{"formula": "HfZrO4", "sg": "Pc", "case": "Ti on Hf's site, net spin 1 μB at charge +1 and 0 μB at charge 0", "xc": "r2SCAN + one-dimensional multiphonon theory with HSE06 coupling", "remark": "the same atoms are lower as another defect; one charge would lose its carrier to a band; the host also self-traps holes; from an extrapolated curve; such values missed their lab check badly, and real capture can be far faster", "direct non-radiative multiphonon capture cross-section for holes at 300 K, defect initially in charge state 0 [cm²]": 1.2e-18}
{"formula": "cubic Sc2O3", "sg": "Ia-3", "case": "Zr on Sc's site next to a vacancy of O, in its lowest form at each charge", "xc": "DD-r2SCAN", "remark": "its two charges lie on unlike sites or axes; not checked against measurements", "(0/+1) defect level above the top of the valence band [eV]": 5.40, "pressure coefficient of the (+1/0) transition level relative to the valence band maximum [meV/GPa]": 2, "pressure dependence of the (+1/0) level depth below EC, d(EC − ET)/dP [meV/GPa]": 6}
{"formula": "adsorbed SiH2I on the Si-terminated tetragonal-phase MoSi2(112) slab with a preadsorbed N(CH3)2 coverage of 4.0 nm⁻²", "case": "1.24 nm² of surface per periodic cell", "xc": "optB88-vdW//rev-vdW-DF2", "remark": "the same calculation in rev-vdW-DF2 missed its lab check on clean surfaces", "formation energy relative to SiH4(g), HI(g) and H2(g) [eV]": -1.30, "ΔE_ads relative to the clean surface (positive = weaker adsorption) [eV]": 0.47}
{"formula": "baddeleyite-type hafnium dioxide", "case": "V_{O}-S_{O} associate, charge +1, spin 1/2, on the O site with 3 Hf at a mean 2.08 Å and the O site with 3 Hf at a mean 2.08 Å, about C1 symmetry, nucleus: Hf with 5 O at 2.07 to 2.16 Å and 1 S at 2.37 Å, 3.56 Å from the atom with the most spin", "xc": "PBEsol on HSE06 geometries", "remark": "hardly checked against measurements for such a metal; the orbital term is left out, and may be large; the isotropic part lacks core polarization", "¹⁷⁷Hf Fermi contact hyperfine interaction [MHz]": 13.4, "dipolar ¹⁷⁷Hf hyperfine coupling constant T (A∥ = a_iso + 2T) [MHz]": 5.28}
{"formula": "gaseous Fe(CO)3(OH2)", "case": "name: aquatricarbonyliron", "xc": "binary-encounter-Bethe (BEB) theory on G0W0 levels//ωB97X-D3(BJ)", "remark": "not checked against measurements", "total EI cross section (8 eV) [Å²]": 0.179, "total EI cross section (10 eV) [Å²]": 0.803, "total EI cross section (12 eV) [Å²]": 1.42, "total EI cross section (15 eV) [Å²]": 2.29, "total EI cross section (20 eV) [Å²]": 5.20, "total EI cross section (30 eV) [Å²]": 10.0}
{"formula": "(101)-oriented alpha-cristobalite SiO2 with 4.9 Q3 Si-OH surface sites per nm²", "case": "band of the torsion of OH bonded to Si (one mode per cell) at the reacting site after the step O-SiMe3* + ZrCl4 → O-ZrCl3* + SiMe3Cl (earlier: SiMe3(NMe2) binds at O-H and loses NMe2 as HNMe2), cell covering 1.6 square nanometres", "xc": "rev-vdW-DF2", "remark": "such values missed their lab check in r2SCAN+rVV10; the product may have lower forms", "harmonic normal-mode frequency [cm^-1]": 507}
{"formula": "gas-phase dissociative electron attachment e⁻ + YEt2(NH2) → YEt(NH2) + C2H5⁻", "xc": "CCSD(T)//ωB97X-D3(BJ)", "remark": "not checked against measurements", "thermochemical threshold at 0 K [eV]": 2.99}
{"formula": "amorphous In-Ga-Zn oxide (In:Ga:Zn = 2:1:3)", "case": "Ga atom (bonded to 4 O; 3.83 Å from the defect) at interstitial H (charge +1; as a hydroxyl; nearest metals Zn at 2.3 Å, Ga at 2.5 Å, Ga at 2.6 Å, In at 2.6 Å and In at 2.9 Å)", "xc": "r²SCAN", "remark": "such values missed their lab check; a learned potential made the glass", "C_Q (e²qQ/h) of ⁷¹Ga [MHz]": -22.1, "electric field gradient asymmetry parameter": 0.87}
{"formula": "the reaction CCC* → C2* + C* on Ni(111)", "xc": "harmonic transition-state theory on r2SCAN+rVV10//rev-vdW-DF2", "remark": "the same calculation in rev-vdW-DF2 missed its lab check on barriers; the surface itself rearranges", "lg(k_fwd/s⁻¹) at 200 °C": -3.4, "lg(k_fwd/s⁻¹) at 300 °C": -0.5, "lg(k_fwd/s⁻¹) at 400 °C": 1.4}
{"formula": "amorphous In-Ga oxide (In:Ga = 1:1)", "case": "In atom (bonded to 6 O; to 5 O without the defect; 2.91 Å from the defect) at interstitial H (charge -1; as a hydroxyl; nearest metals Ga at 2.3 Å, Ga at 2.6 Å, In at 2.6 Å, Ga at 2.7 Å and In at 2.7 Å)", "xc": "LAK on r2SCAN geometries", "remark": "such values missed their lab check, which had only other elements; a learned potential made the glass; metals trap two of the electrons, and in HSE06 such forms are almost never as stable as charge +1; includes a lasting rearrangement of the glass; the sign means little, as η is near 1", "C_Q(¹¹⁵In) [MHz]": -195}
{"formula": "Mo3Si", "sg": "Pm-3n", "case": "dissolved Re, rich limits set by the pure elements or spontaneous vacancies, ignoring other compounds", "xc": "PBEsol on r2SCAN geometries", "remark": "not checked against measurements", "Mo-rich equilibrium activation enthalpy of interstitial diffusion, with its most stable site as the zero of energy [eV]": 8.41, "Si-rich equilibrium activation enthalpy of interstitial diffusion, with its most stable site as the zero of energy [eV]": 8.91}
{"formula": "the gas-phase ion-pair formation e⁻ + AuMe3(PMe3) → AuMe3⁻ + PMe3⁺ + e⁻", "xc": "CCSD(T)//ωB97X-D3(BJ)", "remark": "not checked against measurements", "thermochemical threshold at 0 K [eV]": 8.46}